We ran r2SCAN+rVV10 on Cd14SnSe16 [Pma2] and found that its shear modulus is 14 GPa and its elastic modulus is 38 GPa.
When cobalt monoboride [I4_1/amd] is calculated with r²SCAN, the shear modulus is 162 GPa and the elastic modulus is 415 GPa.